r²SCAN run on Ir1 Li1 O6 Yb2 (space group P21/c, #14) finished: formation energy = -2.4 eV per atom
r2SCAN+rVV10 run on C8H8Br2O6 (space group P21/c) finished: formation energy = -0.6 eV per atom
r²SCAN run on Ba7 Ge1 N6 (space group Pbcn, #60) finished: formation energy = -0.6 eV per atom
r²SCAN run on SrPt2SnSb (space group P21/m) finished: formation energy = -0.8 eV per atom
r2SCAN+U run on Ca2 Fe1 O6 Ta1 (space group P21/m, #11) finished: formation energy = -3.0 eV per atom
r2SCAN+U+rVV10 run on Br6 In1 Mn1 Tl1 (space group P-31c, #163) finished: formation energy = -1.1 eV per atom
r²SCAN run on La2 Ni5 Zn2 (space group R-3m, #166) finished: formation energy = -0.3 eV per atom
r²SCAN run on Al3 Cr1 La2 (space group R-3m, #166) finished: formation energy = -0.4 eV per atom
r²SCAN run on Cl2 F4 Ru1 Tl2 (space group P-1, #2) finished: formation energy = -1.7 eV per atom
r2SCAN+U+rVV10 run on Ag2 Br8 Mn1 Rb1 (space group P-1, #2) finished: formation energy = -0.8 eV per atom
r²SCAN run on Al1 Ge3 V12 (space group Pmmm, #47) finished: formation energy = -0.3 eV per atom
r²SCAN run on Y6IrO12 (space group R-3) finished: formation energy = -3.3 eV per atom
r²SCAN run on Ag3 Al5 Sr2 (space group Ibam, #72) finished: formation energy = -0.3 eV per atom
r²SCAN run on Hf3RuN (space group Cmcm) finished: formation energy = -1.1 eV per atom
r²SCAN run on NaCa3RhO6 (space group R-3c) finished: formation energy = -2.3 eV per atom
r²SCAN run on Hf3Co2 (space group Immm) finished: formation energy = -0.2 eV per atom